DFT results

According to r2SCAN, monoclinic Cu1 Mg9 O10 (C2/m, no. 12) has a magnetic moment per atom of 0.00 Bohr magnetons per atom.
At the r2SCAN+U level, orthorhombic Co4 Cr16 O39 (Pmm2, no. 25) (remark: the magnetic order is undecided) shows a magnetic moment per atom of 0.47 Bohr magnetons per atom.
At the r2SCAN level, AgPtF6 (C2/c) shows a magnetic moment per atom of 0.00 Bohr magnetons per atom.
According to r2SCAN, CrV3Se4 (P2/m) has a magnetic moment per atom of 0.12 Bohr magnetons per atom.
According to PBE, orthorhombic As1 Co1 Rh1 (Pnma, no. 62) has a magnetic moment per atom of 0.14 Bohr magnetons per atom.
At the r2SCAN+U level, monoclinic Cr1 Fe1 O3 (P2_1/c, no. 14) shows a magnetic moment per atom of 0.00 Bohr magnetons per atom.
According to r2SCAN, MoBO3 (R-3c) has a magnetic moment per atom of 0.00 Bohr magnetons per atom.
According to r2SCAN+rVV10, cubic Ag1 Cs2 I6 Sc1 (Fm-3m, no. 225) has a magnetic moment per atom of 0.00 Bohr magnetons per atom.